Calculated properties

With one-shot HSE06 on r2SCAN+rVV10 orbitals and geometries, we obtain for a freestanding (100)-oriented tetragonal Hf₀.₅Zr₀.₅O₂ (P42/nmc) thin film with a thickness of 3 cation layers (indexed on a 3.6 × 3.6 × 5.2 Å cell, Hf and Zr in alternate planes, bare) (remark: not checked against measurements) an E(parent bulk) − E(monoclinic P21/c bulk) of 125.5 meV per cation.
With LDA on r2SCAN+rVV10 geometries, we obtain for an isolated ZrO₂(111) slab of 4 cation planes built from the cubic P4̄3m phase (bare, held to its symmetry) (remark: not checked against measurements) an E(parent bulk) − E(monoclinic P21/c bulk) of 65.1 meV per cation.
Calculations on a substrate-free HfO₂ film with a thickness of 8 cation layers, cut parallel to the (011) plane of the polar Pca21 crystal (polar axis c, with 1 NH3 taken up on each face per 37 Å² cell) with one-shot HSE06 on r2SCAN+rVV10 orbitals and geometries (remark: not checked against measurements) yield an E(parent bulk) − E(monoclinic P21/c bulk) of 71.9 meV per cation.